First-principles data

| Formula | Symmetry | Method | Second-order elastic constant C45 [GPa] | Second-order elastic constant C46 [GPa] | Second-order elastic constant C56 [GPa] |
|---|---|---|---|---|---|
| PbC12N4H10Cl2 | P-1, triclinic | r2SCAN+rVV10 | -6.5 | 5.3 | -1.0 |